{"compound": "O interstitial near the o-Hf0.5Zr0.5O2(100)/a-SiO2 interface", "system": "3.0 Å into the orthorhombic Hf0.5Zr0.5O2 from interface 2, bonded to 1 Hf + 2 Zr at charge +1, bonded to 1 Hf + 2 Zr at charge -2, Fermi level at the VBM of orthorhombic Hf0.5Zr0.5O2, against O2 molecules", "method": "r²SCAN", "remark": "one site in one model; includes a wider rearrangement of the stack; the defect moves or rebonds away from this site; its depth differs with its charge; not checked against measurements", "formation energy (q = +1) [eV]": 0.38}
{"compound": "C-on-Al substitutional defect near the amorphous Al2O3/amorphous InGa3Zn2O8 heterointerface", "system": "0.6 Å into the amorphous InGa3Zn2O8 from interface 1, at a site bonded to 5 O, Fermi level at the VBM of amorphous InGa3Zn2O8, against graphite and fcc Al", "method": "HISS", "remark": "one site in one model; not converged with the cell's size; a hybrid's energy for a metal is a doubtful reference; not checked against measurements", "formation energy (q = +1) [eV]": 2.82}
{"compound": "H* on Rh(211) with 11.2 pre-adsorbed H* per nm²", "system": "1.07 nm² cell", "method": "rev-vdW-DF2", "remark": "this method missed its lab check on clean surfaces", "reaction energy of formation from gaseous H2 [eV]": -0.45, "weakening of adsorption relative to the clean surface (positive if weaker) [eV]": 0.11}
{"compound": "interstitial O in loosely packed, low-density amorphous InGaZnO4 (5.53 g/cm³)", "system": "at a site where it rests at charge 0 as a peroxide ion, with O bonded to Zn at 1.96 Å, In at 2.13 Å, and O bonded to In at 2.18 Å, In at 2.24 Å, In at 2.33 Å, Fermi level at the conduction band minimum, against ½O2", "method": "HSE06 (relaxed in HSE06)", "remark": "a learned potential made the glass; not checked against measurements, and a related check on crystals missed; one site in one model; includes a lasting rearrangement of the glass", "defect formation energy, q = -1 [eV]": 0.00, "defect formation energy, q = -2 [eV]": -1.39}
{"compound": "Zr(MeCp)2 adsorbed on Al-terminated D023-ZrAl3(110)", "method": "optB88-vdW//rev-vdW-DF2", "remark": "the same calculation in rev-vdW-DF2 missed its lab check", "energy of formation from Zr(s), CH4(g) and H2(g) [eV]": 9.50}
{"compound": "Al", "space_group": "Fm-3m", "system": "neutral lattice vacancy", "method": "PBEsol on r²SCAN geometries", "remark": "not checked against measurements", "defect formation energy [eV]": 0.69}
{"compound": "N on O's site near the interface of amorphous HfO2 on amorphous InGaZn4O7", "system": "0.7 Å into the amorphous HfO2 from interface 2, at a site bonded to 3 Hf, Fermi level at the VBM of amorphous InGaZn4O7, against N2 molecules and O2 molecules", "method": "HSE06", "remark": "one site in one model; the defect moves or rebonds away from this site; not converged with the cell's size; its depth differs with its charge; not checked against measurements", "formation energy (q = +4) [eV]": -4.16}
{"compound": "C interstitial near the nitrided SiO2/4H-SiC interface on the polar faces", "system": "1.2 Å into the amorphous SiO2 from interface 1, the Si face, (0001), of 4H-SiC against nitrided SiO2, bonded to 1 C + 1 H at charge +2, bonded to 1 C + 1 H + 2 Si at charge -2, Fermi level at the VBM of 4H-SiC, against graphite", "method": "HSE06", "remark": "one site in one model; the defect moves or rebonds away from this site; not converged with the cell's size; not checked against measurements", "formation energy (q = +2) [eV]": -0.89}
{"compound": "RuH(PF3) adsorbed on the Al/Ru-terminated RuAl(110) surface", "method": "RPBE//rev-vdW-DF2", "remark": "the same calculation in rev-vdW-DF2 missed its lab check; a ligand is bound by another atom than usual", "formation energy ΔEf with respect to solid ruthenium and gaseous HF, PH3 and H2 [eV]": -1.32}
{"compound": "CH/TaSi2(10-12) (Si-terminated, Si precoverage 7.9 nm⁻²)", "system": "1.53 nm² cell", "method": "rev-vdW-DF2", "remark": "this method missed its lab check on clean surfaces", "reaction energy of formation from gaseous CH4 and gaseous H2 [eV]": 1.01, "weakening of adsorption relative to the clean surface (positive if weaker) [eV]": 0.29}
{"compound": "SiH3 adsorbed on Ru/Si-terminated CsCl-type RuSi(110) precovered with 16.5 Ru per nm²", "system": "0.97 nm² cell", "method": "r²SCAN+rVV10//rev-vdW-DF2", "remark": "the same calculation in rev-vdW-DF2 missed its lab check on clean surfaces; may include the slab's own magnetism; the program warned about an electronic state", "reaction energy of formation from gaseous SiH4 and gaseous H2 [eV]": -2.51, "weakening of adsorption relative to the clean surface (positive if weaker) [eV]": -1.06}
{"compound": "CH3CHI on the (110) surface of molybdenum precovered with 5.3 iodine atoms per nm²", "system": "1.12 nm² cell", "method": "rev-vdW-DF2", "remark": "this method missed its lab check on clean surfaces; the layer rearranges into a higher form than its reference, and a lower one may exist", "E_form (ref. CH4(g), HI(g), H2(g)) [eV]": 1.54}